- Mn replacing Si at the Ta-terminated WC-type TaN(0001)/C54 TiSi2(001) coincidence interface, minimum-energy site, area per solute 1.38 nm², surface cells matched 7:19, θ = 4.2°, ε(TaN) = -1.2% and -1.8%, a < b < c convention: r²SCAN (remark: an idealized interface, with no sites tried inside the TaN; the host has moments that may be an artifact) shortest Mn-Si distance from the solute 2.30 Å, shortest Mn-Ti distance from the solute 2.58 Å, shortest Mn-Ta distance from the solute 2.78 Å, Bader charge of the Mn solute -0.19 e, m_Hirshfeld of the Mn solute 1.87 μB, Mn solute Voronoi volume 13.2 Å3